Computed values

## wurtzite Al$_{0.67}$Sc$_{0.33}$N(0001) thin-film capacitor with its top and bottom Pt(111) electrodes shorted together, 8 cation planes thick, ordered alloy with zigzag chains of the rarer cation, fcc Pt strained to fit the film, abrupt single-domain model, with Si in place of all the outermost cations at its top interface, polarized away from the top interface, at the interface that the polarization points away from
r2SCAN+rVV10 results
remark: not checked against measurements; the film reconstructed here
number of contacts per unit area between film N and electrode Pt atoms: 7.2 per nm²
shortest distance from a film nitrogen atom to an electrode platinum atom: 2.14 Å
average N(film)–Pt(electrode) contact distance: 2.21 Å
number of contacts per unit area between film Si and electrode Pt atoms: 10.9 per nm²
shortest distance from a film silicon atom to an electrode platinum atom: 2.22 Å
average Si(film)–Pt(electrode) contact distance: 2.38 Å